First-principles data

Crystal; Case; Functional; Remark; Initial-state chemical shift of the Si 2p binding energy with respect to the defect-free host, averaged over 3 atoms located 4.6 Å from the center of the defect [eV]; Initial-state chemical shift of the Si 2p binding energy with respect to the defect-free host, averaged over 3 atoms located 6.0 Å from the center of the defect [eV]
diamond cubic Si; complex formed by a carbon substitutional and chlorine at an interstitial site, charge -1; DFT-r2SCAN; "such values missed their lab check; one k-point can split like atoms by about 0.3 eV; the frozen core may make Si's shifts 10 to 20% too large"; -0.39; -0.39